## α-cristobalite SiO2(101) with 4.9 single silanols per nm², etch step (*O)HfF3 + HF(g) + H2O(g) → *OH + HfF4(g) + H2O(g) (HF breaking the last Hf-O back bond, with H2O as the proton's relay; once the site has reacted with 2 HF; Hf in place of the reacting Si atom; the site also has a dative bond to *OH), 1.63 nm² cell
r2SCAN+rVV10 results
remark: the reference surface relaxed to a lower form
energy of the highest occupied state of the initial slab, referenced to vacuum: -8.51 eV
E<sub>LUMO</sub> (slab, before reaction, vs. vacuum): -1.92 eV
position of the slab's highest occupied electronic level after the step and loss of any gaseous product (vacuum level set to zero): -7.95 eV
lowest unoccupied energy level of the slab relative to vacuum after the reaction step and removal of any gaseous product: -1.38 eV

## hydroxylated m-ZrO<sub>2</sub>(-111) with 4.5 bridging OH/nm², reaction O-H* + Ru(dmbd)(CO)3 → O-Ru(CO)3(dmbd·H)* (Ru(dmbd)(CO)3 = tricarbonyl(2,3-dimethylbutadiene)ruthenium), at a gas pressure of 10 Pa, in a 1.33 nm² simulation cell
transition-state theory on HSE06-D3(BJ)//r2SCAN+rVV10 results
remark: r2SCAN+rVV10 missed its lab check on sticking probabilities; a higher saddle may lie on the way; a lower path may exist; with estimated vibrations
base-10 logarithm of the unimolecular rate constant from the adsorbed state in s⁻¹ at 250 °C: -3.8

## amorphous MoO<sub>3</sub> with 4.1 OH/nm² (model of the native oxide on Mo), reaction O-H* + HfCp(OMe)3 → O-Hf(OMe)3* + CpH (HfCp(OMe)3 = (cyclopentadienyl)trimethoxohafnium), in-plane cell area 1.46 nm²
optB88-vdW//r2SCAN+rVV10 results
remark: r2SCAN+rVV10 missed its lab check on barriers; one patch of a glass that a learned potential made
transition-state energy relative to the separated reactants: -1.18 eV

## the aqueous oxidation of the Si-H bond of Si(SiH3)(NH2)(OH)-H (a cluster model of silicon with nitrogen) by peracetic acid, 3 further explicit waters, etchant at 1 mol/L, multistep oxidation
LC-ωPBE-D3(BJ)/SMD//B3LYP-D4 results
remark: this method missed its lab check; probably overstates the barrier, as another protonated group would leave first
ΔG‡ at 25 °C (maximum rise in G from the reactants or any prior minimum): 69.9 kJ mol⁻¹
log10 k (Eyring, per bond, k in s⁻¹, 25 °C, 1 M etchant): 0.6